Y3Pd3Ag2 [P63/mcm], neutral Y_Pd, periodic cell with 32 atoms
functional: r²SCAN
mean radial shift ⟨Δr⟩ of the defect's first neighbours (negative if inward): 0.300 Å
maximum displacement of a host atom from its unrelaxed position: 1.952 Å

W2MoSe2Te4 [P3m1], neutral V_Te (site 4 of 4), periodic cell with 36 atoms
functional: r2SCAN+rVV10
mean radial shift ⟨Δr⟩ of the defect's first neighbours (negative if inward): -0.189 Å
maximum displacement of a host atom from its unrelaxed position: 0.234 Å

TiCo2Pt [P4/mmm], neutral Co_Pt, periodic cell with 32 atoms
functional: r²SCAN
mean radial shift ⟨Δr⟩ of the defect's first neighbours (negative if inward): -0.043 Å
maximum displacement of a host atom from its unrelaxed position: 0.051 Å

Sc10As3Se3 [P-62m], neutral V_Se, periodic cell with 32 atoms
functional: r²SCAN
mean radial shift ⟨Δr⟩ of the defect's first neighbours (negative if inward): -0.013 Å
maximum displacement of a host atom from its unrelaxed position: 0.093 Å

Cr3Si-type Nb3Sb, neutral V_Nb, periodic cell with 32 atoms
functional: r²SCAN
mean radial shift ⟨Δr⟩ of the defect's first neighbours (negative if inward): 0.005 Å
maximum displacement of a host atom from its unrelaxed position: 0.049 Å

CdHgZn5Te7 [R3m], neutral Te vacancy (site 7 of 7), 42-atom cell
functional: r²SCAN
mean radial shift ⟨Δr⟩ of the defect's first neighbours (negative if inward): -0.009 Å
maximum displacement of a host atom from its unrelaxed position: 1.147 Å

WPd5Cu4 [P4/mmm], neutral Cu vacancy (site 2 of 2), 40-atom cell
functional: r²SCAN
mean radial shift ⟨Δr⟩ of the defect's first neighbours (negative if inward): -0.039 Å
maximum displacement of a host atom from its unrelaxed position: 0.075 Å

InGa6P7 [Imm2], neutral V_P (site 1 of 4), periodic cell with 28 atoms
functional: r²SCAN
mean radial shift ⟨Δr⟩ of the defect's first neighbours (negative if inward): -0.172 Å
maximum displacement of a host atom from its unrelaxed position: 0.436 Å

HgGa2S2Se2 [P1], neutral Hg vacancy, 35-atom cell
functional: HSE
mean radial shift ⟨Δr⟩ of the defect's first neighbours (negative if inward): -0.406 Å
maximum displacement of a host atom from its unrelaxed position: 0.985 Å

chromium disilicide [Fddd], neutral Si_Cr, periodic cell with 36 atoms
functional: r²SCAN
mean radial shift ⟨Δr⟩ of the defect's first neighbours (negative if inward): 0.021 Å
maximum displacement of a host atom from its unrelaxed position: 0.061 Å

GaBAs2 [I-42d], neutral V_As, periodic cell with 64 atoms
functional: r²SCAN
remark: doubtful: the result may have an error that comes from the set-up or the analysis
mean radial shift ⟨Δr⟩ of the defect's first neighbours (negative if inward): 0.401 Å

Mg6CrNiO8 [P4/mmm], neutral Ni_Mg (site 2 of 3), periodic cell with 32 atoms
functional: r²SCAN
mean radial shift ⟨Δr⟩ of the defect's first neighbours (negative if inward): 0.032 Å
maximum displacement of a host atom from its unrelaxed position: 0.040 Å